Compound & Symmetry & Theory & Compression modulus [GPa] & experimental value \\
\hline
Na2YS2F & Cmmm & PBEsol & 54 & - \\
CuCoAl$_{2}$ & Fm$\bar{3}$m & PBE & 148 & - \\
NiAs-type MgTe & - & r2SCAN & 51 & - \\
ZrSiC$_{2}$ & P4/mmm & PBEsol & 205 & - \\
Sb2S3 & R-3m & PBE+D3(BJ) & 38 & Sb2S3 (Pnma): bulk modulus = 26.9 GPa \\
TiNb2CN2 & I4mm & PET-OMat-S (machine-learned potential) & 273 & - \\
YSc$_{4}$InN$_{6}$ & C2/m & SevenNet-0 (machine-learned potential) & 189 & - \\
CuSnO$_{2}$ & I4mm & PBE+D3(BJ) & 88 & - \\
ThGa & Cmcm & PBEsol & 85 & - \\
L12 MnPd3 & Pm-3m & PBE & 152 & - \\
MoCoAl2 & P4/mmm & MACE-MPA-0 (machine-learned potential) & 172 & - \\
CdSiMoO$_{6}$ & P312 & BLYP & 118 & - \\